{"formula": "Nb2Ni", "sg": "I4/mcm", "case": "(100) facet, 12.3-Å-thick slab", "xc": "r2SCAN", "work function [eV]": 3.58}
{"formula": "SrMg4", "sg": "I4/m", "case": "(110) facet, 10.2-Å-thick slab", "xc": "r2SCAN", "work function [eV]": 3.75}
{"formula": "carborundum (SiC)", "sg": "Amm2", "case": "(010) facet, 9.4-Å-thick slab", "xc": "PBEsol+D3", "work function [eV]": 4.37, "experiment": "SiC (phase not stated): work function 3.5 eV (effective Richardson value, thermionic emission)"}
{"formula": "MgSnP", "case": "(100)-cut slab, ≈9-Å-thick layer, indices in the ordered crystal's lattice basis", "xc": "PBEsol", "work function [eV]": 3.63}
{"formula": "SrLaIr2Ga2", "sg": "P-3m1", "case": "(11-20) surface, 6.4 Å film", "xc": "HSE06", "work function [eV]": 3.30}
{"formula": "Ti4Nb3Pt2", "case": "(10-10)-cut slab, thickness ≈ 8 Å, indices referred to the ordered cell, Ni substituted for the outermost Pt", "xc": "HSE12s", "remark": "doubtful", "work function [eV]": 3.75}
{"formula": "WCr2", "sg": "P63/mmc", "case": "(10-10) facet, 12.4-Å-thick slab", "xc": "HISS", "work function [eV]": 4.59}
{"formula": "Hf2Au3", "sg": "P4/nmm", "case": "(001) facet, 14.9-Å-thick slab", "xc": "r2SCAN", "work function [eV]": 3.98}